{"compound": "BaPt5", "space_group": "P6/mmm", "method": "DFT (r2SCAN)", "density [g/cm³]": 15.91, "energy above competing phases [meV/atom]": -90, "cohesive energy [eV/atom]": 5.62, "states at Fermi level [per eV per atom]": 0.50, "lab value": "density 16.21 g/cm³ (CaCu5 type, X-ray density, X-ray powder diffraction)"}
{"compound": "Ni4InO8", "space_group": "R-3m", "method": "DFT (r2SCAN)", "formation energy [eV per atom]": -1.1}
{"compound": "LiAlP2Se6", "space_group": "P-31c", "method": "HSE06+D3", "formation energy [eV per atom]": -0.6}
{"compound": "CdSb2", "space_group": "Pna2_1", "method": "r2SCAN+rVV10", "lattice thermal conductivity along a at 300 K by the Boltzmann equation in r2SCAN [W/(m K)]": 2.80, "lattice thermal conductivity along b at 300 K by the Boltzmann equation in r2SCAN [W/(m K)]": 2.92, "lattice thermal conductivity along c at 300 K by the Boltzmann equation in r2SCAN [W/(m K)]": 3.15, "free path beyond which half of the heat is carried at 300 K by the Boltzmann equation in r2SCAN [nm]": 140.0, "mean lattice thermal conductivity with one isotope of each element at 300 K by the Boltzmann equation in r2SCAN [W/(m K)]": 2.97, "share of the heat-carrying phonons' scattering that is by four-phonon collisions at 300 K by the Boltzmann equation in r2SCAN [%]": 15.4}
{"compound": "CaHgO2", "space_group": "R-3m", "method": "r2SCAN+rVV10", "formation energy [eV per atom]": -2.0}
{"compound": "MoRu6Al5", "space_group": "Immm", "method": "DFT (r2SCAN)", "resistivity at 300 K of a square wire 8 nm wide in r2SCAN, with any correction for spin-orbit coupling [μΩ cm]": 21.1, "Drude lifetime of the electrons at 300 K in r2SCAN, with any correction for spin-orbit coupling [fs]": 24.4, "phonon-limited resistivity at 77 K by Ziman's formula in r2SCAN, with any correction for spin-orbit coupling [μΩ cm]": 1.65, "plasma energy in r2SCAN, with any correction for spin-orbit coupling [eV]": 3.76, "rise of the phonon-limited resistivity with temperature at 300 K in r2SCAN, with any correction for spin-orbit coupling [% per K]": 0.383, "ratio of the highest to the lowest resistivity by direction in r2SCAN, with any correction for spin-orbit coupling": 1.97}
{"compound": "AcC2", "space_group": "I4/mmm", "method": "DFT (r2SCAN)", "formation energy [eV per atom]": -0.3}
{"compound": "Sc4CO3", "space_group": "R-3m", "system": "(01-18) surface", "method": "DFT (r2SCAN)", "work function [eV]": 2.4}
{"compound": "Fe3CoSi4(10-12) slab", "space_group": "P3_1", "method": "DFT (r2SCAN)", "surface energy [J/m²]": 2.3}
{"compound": "La2OTe4", "space_group": "Amm2", "method": "vdW-DF3-opt2", "formation energy [eV per atom]": -1.7}
{"compound": "Ca6LaPt3", "space_group": "P6_3mc", "method": "DFT (r2SCAN)", "mean ε2 of the transitions between bands from 800 to 2500 nm": 34.6, "mean absorption of a small sphere in water from 700 to 1350 nm [μm² per μm³]": 6.0, "mean absorption of a small sphere in water from 400 to 700 nm [μm² per μm³]": 38.4}
{"compound": "Zr7N6H2", "space_group": "R-3m", "method": "DFT (r2SCAN)", "logarithmic mean energy of the phonons that couple in r2SCAN [meV]": 30.0, "London penetration depth without defects [nm]": 43, "coherence length without defects in r2SCAN [nm]": 72, "spread of the superconducting gap over the Fermi surface in r2SCAN [%]": 43, "product of λ and the phonons' mean square energy in r2SCAN [meV²]": 1248}
{"compound": "V5MoGe2", "space_group": "Amm2", "method": "DFT (r2SCAN)", "largest atomic moment [μB]": 0.91, "magnetisation [T]": 0.28, "size of the spin polarisation at Fermi level [%]": 43}
{"compound": "MnTi2O5", "space_group": "Cmcm", "method": "r2SCAN+U with the gap of HSE06, with independent particles", "film's extinction coefficient k at 193 nm": 1.16, "film's refractive index n at 193 nm": 2.17}
{"compound": "LiYVWO6", "space_group": "R3", "method": "r2SCAN+U", "calculated Kane energy of the transition across the least direct gap [eV]": 0.03, "calculated height of the onset of absorption above the band gap [eV]": 0.02, "birefringence at 589 nm": 0.295, "refractive index at 589 nm": 0.27}
{"compound": "Lu3Sc2Ge3", "space_group": "P6_3/mcm", "method": "DFT (PBEsol)", "formation energy [eV per atom]": -0.9}